Simulation summary

r²SCAN run on Ga2Ge2O7 (P-1), (010) surface finished: surface energy γ = 1.04 J/m²
r²SCAN run on Sc3Mo8N16(10-17) surface (R-3m) finished: surface energy γ = 2.20 J/m²
r2SCAN+rVV10 run on Nb6I13F(011) surface (C222_1) (remark: may be polar) finished: surface energy γ = 0.21 J/m²
r²SCAN run on Mg4InGa7Te16 (P-4), (110) surface finished: surface energy γ = 0.41 J/m²
r²SCAN run on Hf2OsSi2(221) surface (P4/mbm) finished: surface energy γ = 2.29 J/m²
PBEsol run on Ti3Cr3O (Fd-3m), (100) surface, no spin finished: surface energy γ = 3.01 J/m²
r²SCAN run on Ag2Te2O7 (Imma), (110) surface finished: surface energy γ = 0.81 J/m²
r²SCAN run on Y2PdPb6 (Fm-3m), (331) surface (remark: perhaps lowered by a distortion) finished: surface energy γ = 0.21 J/m²